Calculated properties

PBEsol on HSE06 geometries run on monoclinic ZrO₂, gallium atom occupying a zirconium lattice site adjacent to a germanium atom occupying a zirconium lattice site, charge 0, spin 1/2, about C1 symmetry, nucleus: Zr with 7 O at 2.02 to 2.37 Å, 2.37 Å from the atom with the most spin (remark: a lower, rearranged state exists; the isotropic part is numerically unsure by about 3 MHz; the isotropic part lacks core polarization) finished: isotropic hyperfine parameter a for zirconium-91 = -6.04 MHz